Computed values

Within transition-state theory on r2SCAN+rVV10, the etch step Cl2(g) → Cl (on a further Si) + Cl (on the site's own Si and its neighbour H), with the surface's Si-H (the named bond) parted (the first reaction of Cl2 near the Si-H end group's bond of (*Si)(*SiH)2SiH) on H-terminated Si(110) (one H per surface Si atom) (1.25 nm² slab model) (remark: this method missed its lab check on barriers; a lower path may exist; another bond may react more easily) is found to have a log10 of the reaction rate per free site in s⁻¹ from the gas phase at 1 Torr and 25 °C of 1.3, a log10 of the reaction rate per free site in s⁻¹ from the gas phase at 1 Torr and 250 °C of 2.0, a log10 of the reaction rate per free site in s⁻¹ from the gas phase at 1 Torr and 600 °C of 2.6, a log₁₀[k(25 °C)/s⁻¹] for reaction from the adsorbed complex of 8.1 and a log₁₀[k(250 °C)/s⁻¹] for reaction from the adsorbed complex of 9.9. The etch step (*O)2SiF2 + HCl(g) → (*O)SiClF2 + *OH (HCl breaking the Si-O back bond; once the site has reacted with 1 HF) on (101) face of low cristobalite (SiO2) bearing 4.9 F atoms per nm² (1.63 nm² slab model) was studied in transition-state theory on rev-vdW-DF2//r2SCAN+rVV10 (remark: r2SCAN+rVV10 missed its lab check on barriers), where its log10 of the reaction rate per free site in s⁻¹ from the gas phase at 1 Torr and 25 °C equals -16.9, its log10 of the reaction rate per free site in s⁻¹ from the gas phase at 1 Torr and 250 °C equals -8.7, its log10 of the reaction rate per free site in s⁻¹ from the gas phase at 1 Torr and 600 °C equals -4.2, its log₁₀[k(25 °C)/s⁻¹] for reaction from the adsorbed complex equals -11.1 and its log₁₀[k(250 °C)/s⁻¹] for reaction from the adsorbed complex equals -1.8.